compound; space group; case; theory; ρ_0λ within the basal plane [10⁻¹⁶ Ω m²]; ρ_0λ along c [10⁻¹⁶ Ω m²]
Hf2Mo; I4/mmm; on the lattice of Nb2Mo; DFT (r2SCAN); 5.558; 9.235